DFT results

Q: What does r2SCAN give for an O atom (bonded to 1 In, 1 Ga and 1 Zn; 2.74 Å from the defect) at interstitial H (charge -1; as a hydroxyl; nearest metals Ga at 2.4 Å, In at 2.6 Å, Ga at 2.7 Å, Zn at 2.8 Å and In at 3.3 Å) in am-InGaZnO4 (remark: such values missed their lab check; a learned potential made the glass; it may ionize in a larger cell; metals trap two of the electrons, and in HSE06 such forms are almost never as stable as charge +1)?
A: The ¹⁷O quadrupole coupling constant (C_Q) is 6.07 MHz and the EFG asymmetry parameter η is 0.53.